First-principles data

Crystal, Symmetry, System, Theory, Result
AuCoSe2, R3m, -, MACE-MPA-0 (machine-learned potential), average volume per atom 21.9 Å³ per atom
GaAlAsSb, P3m1, -, PBE+D4, average volume per atom 25.6 Å³ per atom
ordered W0.5Mo0.5Se2, P-6m2, -, rev-vdW-DF2, compression modulus 50 GPa
HfNbN2, P-6m2, uniaxial [11-20] strain of +2%, DFT (PBE), density of states within about 0.2 eV of the Fermi energy 0.372 states/eV per atom; mean Fermi velocity ⟨v_F⟩ 4.444 10⁵ m/s; energy difference ΔE with respect to the unstrained lattice 5.743 meV per atom; uniaxial normal stress (compression negative) 8.426 GPa